First-principles data

Task: estimate the PET-OMat-S (machine-learned potential) result for MgCdSSe [R3m] (+2.4% strain along the [0001] axis, no transverse cell relaxation) (remark: without LO-TO splitting).
Answer: highest-frequency Γ mode without LO–TO splitting 306 cm-1

Q: What does DFT-r2SCAN give for WMo2 [P-3m1] (uniaxially strained by +2.4% along [0001]) (remark: without LO-TO splitting)?
A: The highest-frequency Γ mode without LO–TO splitting is 243 cm-1.

Task: estimate the DFT-PBE result for Sr2GaVO6 [Fm-3m] (remark: without LO-TO splitting).
Answer: highest-frequency Γ mode without LO–TO splitting 768 cm-1

Task: estimate the bond-order (force field) result for Cd2ZnTe3 [I-4m2] (uniaxially strained by -1% along [001]) (remark: without LO-TO splitting).
Answer: highest-frequency Γ mode without LO–TO splitting 235 cm-1

Task: estimate the DFT-PBE result for InAuSb2 [R3m] (remark: without LO-TO splitting).
Answer: highest-frequency Γ mode without LO–TO splitting 154 cm-1

Q: What does DFT-PBEsol give for Ga2PSb [R3m] (external pressure of 8 GPa) (remark: without LO-TO splitting)?
A: The highest-frequency Γ mode without LO–TO splitting is 385 cm-1.

Task: estimate the SevenNet-0 (machine-learned potential) result for Ti4NbN5 [R-3m] (remark: without LO-TO splitting).
Answer: highest-frequency Γ mode without LO–TO splitting 610 cm-1

Task: estimate the GFN1-xTB (tight binding) result for NbWMo2S8 [P3m1] (remark: without LO-TO splitting).
Answer: highest-frequency Γ mode without LO–TO splitting 441 cm-1

Q: What does revPBE give for Li4Cl3Br [Cmmm] (uniaxially strained by -1% along [100]) (remark: without LO-TO splitting)?
A: The highest-frequency Γ mode without LO–TO splitting is 379 cm-1.

Task: estimate the CHGNet 0.3.0 (machine-learned potential) result for a sheet of MoSSe (remark: without LO-TO splitting).
Answer: highest-frequency Γ mode without LO–TO splitting 380 cm-1

Q: What does DFT-PBEsol give for InAl3N4 [P3m1] (external pressure of 5 GPa) (remark: without LO-TO splitting)?
A: The highest-frequency Γ mode without LO–TO splitting is 832 cm-1.

Q: What does PW91 give for a sheet of BN (boron nitride) (remark: without LO-TO splitting)?
A: The highest-frequency Γ mode without LO–TO splitting is 1347 cm-1.